Calculated properties

RuSnPb [Ima2] by DFT-LDA (remark: doubtful: it includes the strain energy of another functional's geometry) → energy of mixing from RuSn2 and RuPb2 in the I4/mcm structure 15.85 meV/atom